Calculations on Ag$_{5}$HfMg$_{4}$ [P4/mmm] with r²SCAN yield a volume scaling exponent of the magnetic moment of 0.09 and a bulk modulus −V(∂P/∂V) of 77.9 GPa.